DFT results

| compound | space group | method | computed band gap [eV] | lab value |
|---|---|---|---|---|
| Sc2AlSi2 | P4/mbm | r2SCAN+rVV10 | 0.00 | - |
| BiLiO3 | R-3 | DFT-HSE06 | 2.88 | BiLiO3 (Pccn): optical gap 1.7 eV (diffuse reflectance) |